First-principles data

LaLuO$_{2}$ (R$\bar{3}$m, No. 166) was studied in DFT (PBEsol), where its lowest optical phonon at the zone centre (negative if imaginary) equals 109.7 cm⁻¹, its resistivity from phonons at 300 K (in the basal plane) equals 11.18 μΩ cm, its resistivity from phonons at 300 K (along c) equals 43.15 μΩ cm, its electron-phonon coupling constant λ equals 0.199 and its electrons' mean free path at 300 K equals 15.51 nm.
AgCNS (C2/c) was studied in DFT (PBEsol), where its lowest optical phonon at the zone centre (negative if imaginary) equals 29.20 cm⁻¹, its mean electronic relative permittivity equals 5.064 and its long-wavelength refractive index (mean over directions) equals 2.250.
AlBa$_{2}$SbO$_{6}$ (Fm$\bar{3}$m, No. 225) was studied in DFT (PBEsol), where its volume equals 12.5 Å³ per atom.
Within r2SCAN meta-GGA, moganite (SiO2) (C2/c) (+3% biaxial strain in the (100) plane) is found to have a longest distance from O to its first shell of neighbours of 1.619 Å and a strain normal to the (100) plane of -0.174 %.
Within r2SCAN+SOC, Al$_{3}$Fe$_{2}$Ca (P4/mmm, No. 123) (+1.12% [110]/[001] shear strain) is found to have a density of states within about 0.2 eV of the Fermi level of 0.516 states/eV per atom, a largest spin moment on one atom of 2.381 μB and a largest orbital moment on one atom, in size of 0.064 μB.
B$_{4}$Se$_{4}$ClF$_{3}$ (Amm2, No. 38) was studied in rVV10, where its hole mass (harmonic mean over directions) equals 0.764 m_e, its highest zone-centre vibration of the computed cell equals 1292 cm⁻¹ and its energy of mixing from BSeF and BSeCl in the Amm2 structure equals 6.178 meV/atom.
Pt$_{8}$Co (I4/mmm, No. 139) (biaxially strained by -0.75% in the (001) plane) was studied in DFT (PBEsol), where its density of states within about 0.2 eV of the Fermi level equals 1.367 states/eV per atom, its spin polarisation near the Fermi level equals -33.43 %, its largest spin moment on one atom equals 2.106 μB, its energy relative to the unstrained cell equals 1.491 meV/atom and its mean in-plane stress, positive in tension equals -2.362 GPa.
Within HSE06 hybrid DFT, SnHf$_{3}$O$_{8}$ (P$\bar{4}$3m, No. 215) (lattice fixed to that of Hf$_{3}$GeO$_{8}$) is found to have a calculated band gap of 6.03 eV.